transition-state theory on HSE06-D3(BJ)//r²SCAN+rVV10 with a CCSD(T) cluster correction gives the reaction O-AlEt2* + H2O2 → O-AlEt(OOH)* + C2H6 (co-reactant's ligand exchange; following O-H* + AlEt3 → O-AlEt2* + C2H6; the grafted Al is bonded to one O and one OH of the surface) on α-cristobalite SiO2(101) at a hydroxyl coverage of 4.9 nm⁻² (one OH per silanol Si) (in-plane supercell area of 1.63 nm²) (remark: r2SCAN+rVV10 missed its lab check on barriers) a log_10 r for barrier crossing from the gas phase (r in s⁻¹ per unoccupied site, p = 1 Torr, T = 100 °C) of -0.4, a log_10 r for barrier crossing from the gas phase (r in s⁻¹ per unoccupied site, p = 1 Torr, T = 200 °C) of -0.3, a log_10 r for barrier crossing from the gas phase (r in s⁻¹ per unoccupied site, p = 1 Torr, T = 300 °C) of -0.2, a log_10 r for barrier crossing from the gas phase (r in s⁻¹ per unoccupied site, p = 1 Torr, T = 400 °C) of -0.1, a log_10 k(100 °C) for barrier crossing by the adsorbed reactant (k in s⁻¹) of 1.2 and a log_10 k(200 °C) for barrier crossing by the adsorbed reactant (k in s⁻¹) of 3.6.
transition-state theory on RPBE//r²SCAN+rVV10 gives the etch step Cl(g) → Cl (on the site's own Si), with the surface's Si-Si and Si-Si (the named bond) parted, and Si-Cl formed (the first reaction of Cl• near the Si-Si back bond of (*Si)2SiCl2; once the site has reacted with 1 Cl2) on Si(111), with one Cl on each top Si atom (1.15 nm² cell) (remark: r2SCAN+rVV10 missed its lab check on barriers; an adsorbed atom starts beneath the surface; another bond may react more easily; includes the strain of a crowded layer; semilocal DFT tends to lower or remove radicals' barriers; without the halogen atom's spin-orbit coupling) a log10 of the pseudo-first-order rate constant in s⁻¹ per free site, from the gas at 1 Torr and 25 °C of -1.7, a log10 of the pseudo-first-order rate constant in s⁻¹ per free site, from the gas at 1 Torr and 250 °C of 0.8 and a log10 of the pseudo-first-order rate constant in s⁻¹ per free site, from the gas at 1 Torr and 600 °C of 2.2.
transition-state theory on HSE06-D3(BJ)//r²SCAN+rVV10 with a ωB97M-V cluster correction predicts that the reaction GaCH3(g) + H* → GaH(CH3)* (insertion in a surface bond) at a surface Ge atom on hydrogen-covered germanium (111) surface (A = 1.25 nm² per surface cell) (remark: not checked against measurements) has a lg(r/s⁻¹) per free surface site, gas → TS, 1 Torr, 300 °C of -4.9, a lg(r/s⁻¹) per free surface site, gas → TS, 1 Torr, 400 °C of -3.8, a lg(r/s⁻¹) per free surface site, gas → TS, 1 Torr, 500 °C of -3.0, a base-10 logarithm of the rate constant (s⁻¹) at 300 °C, with the adsorbed state as the initial state of 2.4, a base-10 logarithm of the rate constant (s⁻¹) at 400 °C, with the adsorbed state as the initial state of 3.8 and a base-10 logarithm of the rate constant (s⁻¹) at 500 °C, with the adsorbed state as the initial state of 4.9.